DFT results

According to PBEsol (partly with r2SCAN force constants) + T-matrix and Boltzmann transport, tin replacing phosphorus (Sn_P) in zinc blende indium phosphide (charge -1, no free-carrier scattering, 1e20 defects/cm³) (remark: the same calculation in r2SCAN missed its lab check on dopants that give free carriers; the defect's scattering is probably a little low) has a lattice thermal conductivity at room temperature with defect scattering from force-constant changes only of 27.2 W m⁻¹ K⁻¹.
According to r2SCAN + T-matrix and Boltzmann transport, erbium replacing aluminum (Er_Al) in wurtzite aluminum nitride (neutral, 1e20 defects/cm³) (remark: this method missed its lab check) has a phonon thermal conductivity normal to the c-axis at room temperature of 113 W m⁻¹ K⁻¹ and a c-axis lattice thermal conductivity κL at room temperature of 117 W m⁻¹ K⁻¹.
At the PBEsol (partly with r2SCAN force constants) + T-matrix and Boltzmann transport level, tin replacing zinc (Sn_Zn) in zinc blende ZnSe (charge +2, no free-carrier scattering, 1e20 defects/cm³) (remark: the same calculation in r2SCAN missed its lab check on dopants that give free carriers; the defect's scattering is probably a little low; the change in the bonds probably reaches beyond the atoms calculated) shows a lattice thermal conductivity κL at room temperature for a boundary mean free path of 20 nm of 3.27 W m⁻¹ K⁻¹, a lattice thermal conductivity κL at room temperature for a boundary mean free path of 100 nm of 6.33 W m⁻¹ K⁻¹ and a lattice thermal conductivity κL at room temperature for a boundary mean free path of 1000 nm of 11.1 W m⁻¹ K⁻¹.
At the PBEsol (partly with r2SCAN force constants) + T-matrix and Boltzmann transport level, an interstitial silver atom (Ag_i) in diamond cubic silicon (No. 227) (charge +1, no free-carrier scattering, 1e20 defects/cm³) (remark: the same calculation in r2SCAN missed its lab check on dopants that give free carriers) shows a phonon thermal conductivity at room temperature including only the defect's force-constant perturbation and not its mass of 98.8 W m⁻¹ K⁻¹.
At the HSE06 (partly with r2SCAN force constants) + T-matrix and Boltzmann transport level, lead replacing magnesium (Pb_Mg) in periclase (magnesium oxide) (neutral) (remark: the same calculation in r2SCAN missed its lab check) shows a κL at room temperature with 1 × 10¹⁷ defects/cm³ of 54.8 W m⁻¹ K⁻¹, a κph (T = 300 K, n_def = 1 × 10¹⁸ cm⁻³) of 54.0 W m⁻¹ K⁻¹, a lattice thermal conductivity κl (300 K, 1e19 defects/cm³) of 49.8 W m⁻¹ K⁻¹, a lattice thermal conductivity at room temperature for a defect concentration of 1 × 10²⁰ cm⁻³ of 33.9 W m⁻¹ K⁻¹ and a κ_lat(300 K) at a defect concentration of 1×10²¹ cm⁻³ of 11.7 W m⁻¹ K⁻¹.
At the HSE06 (partly with r2SCAN force constants) + T-matrix and Boltzmann transport level, scandium replacing carbon (Sc_C) in 4H-silicon carbide (4H polytype, hexagonal (h) C site, charge +1, Sc relaxed off the site, like an interstitial beside a vacancy, no free-carrier scattering, 1e20 defects/cm³, averaged over directions) (remark: the same calculation in r2SCAN missed its lab check on dopants that give free carriers; the defect's scattering is probably a little low; from a small supercell, whose images affect the defect strongly) shows a lattice thermal conductivity κL at room temperature for a boundary mean free path of 20 nm of 20.8 W m⁻¹ K⁻¹, a lattice thermal conductivity κL at room temperature for a boundary mean free path of 100 nm of 39.9 W m⁻¹ K⁻¹ and a lattice thermal conductivity κL at room temperature for a boundary mean free path of 1000 nm of 77.1 W m⁻¹ K⁻¹.
At the PBEsol (partly with r2SCAN force constants) + T-matrix and Boltzmann transport level, Mg on C's site in C (Fd-3m) (charge +1, 3 unpaired electrons, no free-carrier scattering) (remark: the same calculation in r2SCAN missed its lab check on dopants that give free carriers; leaves out scattering by the defect's spin or reorientation; from a small supercell, whose images affect the defect strongly) shows a κL at room temperature with 1 × 10¹⁷ defects/cm³ of 2300 W m⁻¹ K⁻¹, a κph (T = 300 K, n_def = 1 × 10¹⁸ cm⁻³) of 2160 W m⁻¹ K⁻¹, a lattice thermal conductivity κl (300 K, 1e19 defects/cm³) of 1560 W m⁻¹ K⁻¹ and a lattice thermal conductivity at room temperature for a defect concentration of 1 × 10²⁰ cm⁻³ of 622 W m⁻¹ K⁻¹.
At the PBEsol (partly with r2SCAN force constants) + T-matrix and Boltzmann transport level, chromium replacing boron (Cr_B) in c-boron nitride (charge +1, 2 unpaired electrons, no free-carrier scattering) (remark: the same calculation in r2SCAN missed its lab check on dopants that give free carriers; the defect's scattering is probably a little low; leaves out scattering by the defect's spin or reorientation; from a small supercell, whose images affect the defect strongly) shows a κL at room temperature with 1 × 10¹⁷ defects/cm³ of 864 W m⁻¹ K⁻¹, a κph (T = 300 K, n_def = 1 × 10¹⁸ cm⁻³) of 834 W m⁻¹ K⁻¹, a lattice thermal conductivity κl (300 K, 1e19 defects/cm³) of 692 W m⁻¹ K⁻¹, a lattice thermal conductivity at room temperature for a defect concentration of 1 × 10²⁰ cm⁻³ of 368 W m⁻¹ K⁻¹ and a κ_lat(300 K) at a defect concentration of 1×10²¹ cm⁻³ of 116 W m⁻¹ K⁻¹.
At the HSE06 (partly with r2SCAN force constants) + T-matrix and Boltzmann transport level, zinc replacing gallium (Zn_Ga) in wurtzite gallium nitride (charge -1, no free-carrier scattering, 1e20 defects/cm³) (remark: the same calculation in r2SCAN missed its lab check on dopants that give free carriers; the defect's scattering is probably a little low) shows a phonon thermal conductivity normal to the c-axis at room temperature of 192 W m⁻¹ K⁻¹ and a c-axis lattice thermal conductivity κL at room temperature of 186 W m⁻¹ K⁻¹.
At the r2SCAN + T-matrix and Boltzmann transport level, Zr on Si's site in beta-Si3N4 (P63/m) (neutral, averaged over directions) (remark: this method missed its lab check; may not be converged in the phonon mesh; rough, as it's largely extrapolated to long waves; this method makes the pure crystal's conductivity far too high) shows a κ_lat(300 K) at a defect concentration of 1×10²¹ cm⁻³ of 23.8 W m⁻¹ K⁻¹.
At the PBEsol (partly with r2SCAN force constants) + T-matrix and Boltzmann transport level, Pt on Sn's site in rutile SnO2 (P42/mnm) (neutral, 1e20 defects/cm³, averaged over directions) (remark: the same calculation in r2SCAN missed its lab check) shows a lattice thermal conductivity κL at room temperature in the mass-only approximation for defect scattering of 33.7 W m⁻¹ K⁻¹ and a lattice thermal conductivity at room temperature with defect scattering from force-constant changes only of 34.5 W m⁻¹ K⁻¹.
According to HSE06 (partly with r2SCAN force constants) + T-matrix and Boltzmann transport, antimony replacing aluminum (Sb_Al) in alpha-alumina (charge +2, no free-carrier scattering, 1e20 defects/cm³, averaged over directions) (remark: the same calculation in r2SCAN missed its lab check on dopants that give free carriers) has a lattice thermal conductivity κL at room temperature in the mass-only approximation for defect scattering of 28.7 W m⁻¹ K⁻¹.